Computed values

CSi (F-43m), intrinsic stacking fault (ISF) on (111), stretched by 3% perpendicular to the plane, with the work term for that constant stress included / HSE06 on r2SCAN geometries / −eΔφ across the fault, going toward the cation face (φ = electrostatic potential): 0.190 eV
gaseous SbH2(SH), name: dihydrido(sulfanyl)antimony / ωB97M-V//ωB97X-D3(BJ) / S 3p contribution to the hole orbital after ionisation without geometry relaxation: 91 % / H 1s contribution to the hole orbital after ionisation without geometry relaxation: 8 % / hole-orbital RMS radius (vertical ionisation): 1.5 Å
amorphous In-Ga-Zn oxide (In:Ga:Zn = 2:3:1), O atom (neighbours Ga at 1.91 Å (which has 4 O), Zn at 2.08 Å (4 O), In at 2.25 Å (5 O), In at 2.31 Å (5 O); 2.26 Å from the defect) at an O vacancy (charge +2; the missing O was bonded to 1 In and 2 Ga; nearest metals In at 2.2 Å, Ga at 2.2 Å, Ga at 2.3 Å, In at 3.4 Å and Zn at 3.4 Å) / DFT-r2SCAN (remark: not checked against measurements; a learned potential made the glass; without the cell's charged background, about 0.2 eV higher per unit of positive charge; with the core hole its sign may differ) / ΔEB(O 1s, initial state) with respect to the pristine-film O average: 0.73 eV / change in the atom's initial-state O 1s binding energy on introducing the defect: 1.07 eV
O_i in a-Ga2O3, at a site where it relaxes in charge state 0 to a peroxide ion, with O–Ga bonds of 1.92 and 2.08 Å on one O and 1.89 and 2.10 Å on the other / HISS (remark: a learned potential made the glass; not checked against measurements, and a related check on crystals missed; one site in one model; includes a lasting rearrangement of the glass) / trap depth Ec − Et (2-/0): 2.10 eV / trap level Et − Ev (2-/0): 2.63 eV
pre-reaction complex of the gas-phase ligand exchange MoCl5 + Al(CH3)3 → Mo(CH3)Cl4 + Al(CH3)2Cl, calculated as a doublet / ωB97X-D3(BJ) / distance between the Mo and Cl atoms whose bond is broken in the reaction: 2.35 Å / MBO(Mo–Cl) for the bond broken during the reaction: 0.90 / distance between the Al and C atoms whose bond is broken in the reaction: 1.97 Å / MBO(Al–C) for the bond broken during the reaction: 1.03 / r_Mo–C (bond formed during the reaction): 3.84 Å / MBO of the Mo–C bond that forms in the reaction: 0.00
formation of Ta(HBr)(NH)Br* from Ta(NH2)Br2* on the N-terminated (10-11) facet of ε-phase TaN / r2SCAN+rVV10//rev-vdW-DF2 (remark: this method puts whole depositions too far uphill) / ΔrE for separately adsorbed species: 1.67 eV
the reaction SiCl(CH3)2* → Si(CH3)2* + Cl* on Ru(0001) / rev-vdW-DF2 (remark: not checked against measurements) / ΔrE for separately adsorbed species: -0.70 eV
fluorine-doped silicate glass (SiOF) with 7 at% F (Si36F8O68 supercell), reaction Si-F + HCl → Si-Cl + HF of one molecule with one Si-F bond, single representative bond, r = 1.58 Å, attacked Si: r(Si-F) = 1.58 Å, r(Si-O) = 1.60/1.60/1.62 Å, leaving F: bound to 1 Si / PBE0-D3(BJ) on r2SCAN+rVV10 geometries (remark: not checked against measurements; the glass is a bond-switching model) / energy of the pre-reaction complex relative to the gas-phase molecule and the bare glass: -0.43 eV
an isolated pair of neutral Fe and Tc atoms, lowest electronic state found, spin-unrestricted / scalar-relativistic r2SCAN / net number of unpaired electrons at 0.7 Å: 3 / net number of unpaired electrons at 0.8 Å: 3 / net number of unpaired electrons at 0.9 Å: 3 / net number of unpaired electrons at 1 Å: 3 / net number of unpaired electrons at 1.1 Å: 3 / net number of unpaired electrons at 1.2 Å: 3
gas-phase dissociation BF3(NH3)⁺ (in loosely held pieces) → BF3 + NH3⁺ / ωB97M-V//ωB97X-D3(BJ) (remark: not checked against measurements) / fragmentation energy at 0 K: 0.31 eV
intrinsic (111) fault in a sphalerite-structure ZnSe0.25S0.75 random alloy, solute atoms not allowed to segregate / DFT-r2SCAN / out-of-plane expansion at the fault: 0.019 Å
gaseous HfCl3(OEt), name: trichloro(ethoxo)hafnium / ωB97M-V without VV10//ωB97X-D3(BJ) / permanent dipole moment: 3.51 D
gas-phase reaction Ru(OAc)3 → Ru(OAc)2 + OAc / ωB97M(2)//PBE0-D3(BJ) (remark: not checked against measurements) / bond dissociation enthalpy at 298 K: 345.9 kJ/mol
the reaction SiI2N(C(CH3)(NCH3))(CH3)* → SiIN(C(CH3)(NCH3))(CH3)* + I* on Si-terminated IrSi(011) (axes b < a < c) / harmonic transition-state theory on optB88-vdW//rev-vdW-DF2 (remark: the same calculation in rev-vdW-DF2 missed its lab check on barriers; no saddle, as the path falls straight to the products) / log10(k1/s⁻¹), forward step, T = 200 °C: 10.3 / log10(k1/s⁻¹), forward step, T = 300 °C: 10.5 / log10(k1/s⁻¹), forward step, T = 400 °C: 10.8 / base-10 logarithm of the per-site reverse rate constant in s⁻¹ at 300 °C and unit coverages: 4.0
COOH adsorbed on W(110) / r2SCAN+rVV10//rev-vdW-DF2 (remark: the same calculation in rev-vdW-DF2 missed its lab check) / ΔEf (vs. H2O(g), CH4(g), H2(g)): 0.49 eV
capacitor at V = 0 (film: wurtzite Zn0.67Mg0.33O (0001), both electrodes: NbN (111) with Nb termination), single-domain film 8 cation planes thick, less abundant cation ordered in zigzag chains, NbN in the rock-salt structure strained to match the film / PBEsol on r2SCAN+rVV10 geometries (remark: the same calculation in HSE06 missed its lab check; an interface reacted; carriers spilled into the film in r2SCAN+rVV10, so barriers and fields reflect a pinned band edge, not the interface) / conduction-band offset from the electrode Fermi level (P away from the interface): -0.22 eV / electron Schottky barrier height with polarization pointing toward the interface: -0.88 eV / p-type Schottky barrier with polarisation pointing away from the interface: 1.87 eV / EF − EV at the interface that the polarisation points towards: 2.52 eV
Si2W (I4/mmm), Mg_{i} diffusion / PBEsol on r2SCAN geometries (remark: not checked against measurements; may not be converged with the cell's size) / highest saddle-point energy along the Mg diffusion path relative to bulk Mg: 9.35 eV
amorphous TiO2 with 4.1 OH/nm², reaction C6H11O* + H2 → C6H12O + H* at a full inhibitor layer of 3-hexyne (bound by hexyne + H* → C6H11*; 2.7 per nm²), 10 Pa gas pressure, 1.46 nm² cell / transition-state theory on rev-vdW-DF2//r2SCAN+rVV10 (remark: r2SCAN+rVV10 missed its lab check on layers' densities and losses; one patch of a glass that a learned potential made; the loss may only thin the layer) / log₁₀ of the net reaction rate per surface site (s⁻¹) at 150 °C, side reactions ignored: -17.5 / log₁₀ of the net reaction rate per surface site (s⁻¹) at 250 °C, side reactions ignored: -13.0 / log₁₀ of the net reaction rate per surface site (s⁻¹) at 350 °C, side reactions ignored: -10.3 / log₁₀ of the net reaction rate per surface site (s⁻¹) at 450 °C, side reactions ignored: -8.5
α-cristobalite SiO2(101) with 2.4 OSiMe3 and 2.4 OH per nm², reaction O-H* + HfCl4 → O-HfCl3* + HCl (first ligand exchange), 1.63 nm² surface cell / HSE06-D3(BJ)//r2SCAN+rVV10 (remark: not checked against measurements) / energy of adsorption before reaction, with negative values for bound states: -1.08 eV / reaction energy ΔE, separated reactants → separated products: -0.29 eV / reaction energy excluding product desorption (separated reactants to adsorbed products): -0.66 eV / energy required to desorb the gaseous product: 0.38 eV
HfO2 (Pca21), vacancy of Hf, charge -1, spin 1/2, about C1 symmetry, nucleus: Hf with 7 O at 1.98 to 2.27 Å, 4.59 Å from the atom with the most spin / r2SCAN on HSE06 geometries (remark: the state is in doubt; the electron may be partly the host's own; the isotropic part lacks core polarization) / A_iso(¹⁷⁷Hf): -0.36 MHz / ¹⁷⁷Hf dipolar HFC A_dip (A∥ = A_iso + 2A_dip): 0.91 MHz
bare Ru(0001) against SiOCH (modelled by methylated amorphous SiO2 with 2.8 Si-CH3 and 1.4 OH per nm²), initial uptake of RuO4 after the inhibitor aniline (100 Pa; a layer with a one-molecule gap in each cell wherever it stays), precursor pressure of 10 Pa / transition-state theory on r2SCAN+rVV10 (no better than guessing on published processes) (remark: this method missed its lab check on sticking probabilities; first steps on ideal surfaces, not a film's selectivity; one patch of a glass that a learned potential made; the slab may have a lower form; this approach missed its lab check on selectivity; uptake on Ru(0001) may be too high; uptake on SiOCH is rough) / log10 of the uptake rate ratio of Ru(0001) to SiOCH at 150 °C: 13.2 / log10 of the uptake rate ratio of Ru(0001) to SiOCH at 250 °C: 11.5 / log10 of the uptake rate ratio of Ru(0001) to SiOCH at 350 °C: 10.2
AsH3 adsorbed on Si0.5Ge0.5(100)-(2×1), with one Cl on each dimer atom, coverage 0.82 per nm², intact / r2SCAN+rVV10 (remark: one random arrangement of the alloy) / Bader charge on the adsorbate (net, positive for electron loss): 0.02 e / adsorption-induced vacuum level shift: 0.00 eV
CF2O adsorbed on Ir(111) / optB88-vdW//rev-vdW-DF2 (remark: the same calculation in rev-vdW-DF2 missed its lab check on binding energies) / adsorption free energy in the harmonic approximation at 200 °C and 10 Pa: 0.81 eV / adsorption free energy in the harmonic approximation at 300 °C and 10 Pa: 1.08 eV / adsorption free energy in the harmonic approximation at 400 °C and 10 Pa: 1.34 eV
aqueous [Au(C6H5N3)(OH)(H2O)2]²⁺, square planar, singlet, ligand bound by 1 ring N, protonated at ring N; ligand, in any protonation state: benzotriazole / ωB97M-V/SMD//B3LYP-D4 with 12 explicit outer waters / net intrinsic atomic orbital charge of the outer-sphere water molecules: 0.60 e